Simulation summary

Crystal & System & Method & Remark & Result \\
\hline
amorphous Si3N4 with 4.3 NH2 and 4.3 NH per nm² & reaction N-H* + MoCl5 → N-MoCl4* + HCl at a full inhibitor layer of butylamine (bound by BuNH2 → C4H11N*; 1.7 per nm²), 1.16 nm² cell & r²SCAN+rVV10 & an unconfirmed saddle; one patch of a glass that a learned potential made; the slab has a lower form & reacting Mo-N distance at the transition state 1.92 Å; shorter reacting N-H distance at the transition state 1.06 Å; TS N···H distance, longer reacting contact 2.69 Å; reacting Mo-Cl distance at the transition state 3.39 Å; reacting H-Cl distance at the transition state 2.08 Å \\
amorphous Al$_{2}$O$_{3}$ surface bearing 7.2 OH groups per nm² & reaction [C4H12NSi]* + Mo(MeCp)(CO)2(NO) → [C4H12NSi]Mo(MeCp)(CO)(NO)* + CO (Mo(MeCp)(CO)2(NO) = dicarbonyl(methylcyclopentadienyl)(nitrosyl)molybdenum) at a full inhibitor layer of bis(dimethylamino)dimethylsilane (bound by SiMe2(NMe2)2 + H* → SiC4H12N* + C2H7N; 1.8 per nm²), less one molecule per cell,, simulation cell cross-section 1.11 nm² & r²SCAN+rVV10 & an unconfirmed saddle; one patch of a glass that a learned potential made; the slab has a lower form & reacting Mo-N distance at the transition state 2.70 Å; reacting Mo-C distance at the transition state 2.41 Å \\
clean W(110) & reaction Mo(NtBu)2(NMe2)2 → Mo(NtBu)2(NMe2)* + NMe2* (Mo(NtBu)2(NMe2)2 = bis(tert-butylimido)bis(dimethylamido)molybdenum) at a full inhibitor layer of ethanol (bound by EtOH → C2H5O* + ½ H2; 6.7 per nm²), simulation cell cross-section 1.48 nm² & r²SCAN+rVV10 & an unconfirmed saddle; the inhibitors move aside, over an unknown barrier & reacting Mo-N distance at the transition state 2.81 Å; reacting N-W distance at the transition state 2.37 Å \\
pristine (100) surface of TiN & reaction [C4H12NSi]* + Mo(NtBu)2(NMe2)2 → NMe2* + [C4H12NSi]Mo(NtBu)2(NMe2)* (Mo(NtBu)2(NMe2)2 = bis(tert-butylimido)bis(dimethylamido)molybdenum) at a full inhibitor layer of bis(dimethylamino)dimethylsilane (bound by SiMe2(NMe2)2 → SiC4H12N* + C2H6N*; 1.1 per nm²), simulation cell cross-section 1.78 nm² & r²SCAN+rVV10 & its electronic state is in doubt & shorter reacting Mo-N distance at the transition state 2.86 Å; TS Mo···N distance, longer reacting contact 3.72 Å; reacting N-Ti distance at the transition state 2.35 Å \\